First-principles data

LDA+SOC run on hcp Sn (space group P63/mmc), (0001) surface, 21.3 Å film (remark: doubtful: it includes the strain energy of another functional's geometry) finished: surface formation energy = 0.53 J m⁻²; vs lab value: Sn (I41/amd): mean surface energy 0.68 J/m² (solid at melting point)